DFT results

Within DFT-PBEsol, the monoclinic Au3CuSn4(100) surface [C2/m, no. 12] (5.4-Å-thick slab) is found to have an average nearest-neighbor distance of 2.658 Å, a slab thickness between the outermost nuclei of 5.105 Å and a minimum nearest-neighbour distance of 2.554 Å.

Within DFT-PBEsol, the tetragonal Mn2CdSi(110) surface [P4/mmm, no. 123] (5.8-Å-thick slab) is found to have an average nearest-neighbor distance of 2.506 Å, a slab thickness between the outermost nuclei of 4.212 Å and a minimum nearest-neighbour distance of 2.361 Å.

the cubic HfCoSi(110) surface [F-43m, no. 216] (10.2-Å-thick slab) was studied in DFT-PBE, where its average nearest-neighbor distance equals 2.410 Å, its slab thickness between the outermost nuclei equals 8.192 Å and its minimum nearest-neighbour distance equals 2.340 Å.

the cotunnite-type PbF2(010) surface (3.9-Å-thick slab) was studied in DFT-PBEsol, where its average nearest-neighbor distance equals 2.283 Å, its slab thickness between the outermost nuclei equals 2.139 Å and its minimum nearest-neighbour distance equals 2.244 Å.